First-principles data

Compound & System & Functional & Remark & Atomic s spin population ρ$_{s}$ in the PAW sphere [electrons] & p-projected spin density integrated over the atomic PAW sphere [electrons] & on-site d spin population (PAW sphere) [electrons] \\
\hline
amorphous InGaZnO$_{4}$ with a low mass density of 5.53 g cm⁻³ & In atom (neighbours O at 2.11, 2.12, 2.13 and 2.26 Å; nearest metal In at 3.05 Å; 2.15 Å from the defect) with the most spin in its sphere at an O vacancy (charge +1; the missing O was bonded to 2 In and 1 Ga; nearest metals In at 1.9 Å, In at 2.2 Å, Ga at 2.9 Å, Ga at 3.2 Å and Zn at 3.2 Å) & LAK on r2SCAN geometries & a learned potential made the glass; this form is never the stable one in HSE06 & 0.087 & 0.067 & 0.007 \\